* the reaction CH* → C* + H* on Ir(111) precovered with 3.9 N per nm², 1.03 nm² cell: RPBE//rev-vdW-DF2 (remark: not checked against measurements) surface reaction energy ΔE, each adsorbate in its own cell 0.80 eV
* Al(CH3)2ClF* → Al(CH3)2Cl* + F* over the clean Al-terminated D023-ZrAl3(110) surface: RPBE//rev-vdW-DF2 (remark: this method puts whole depositions too far uphill) surface reaction energy ΔE, each adsorbate in its own cell 0.34 eV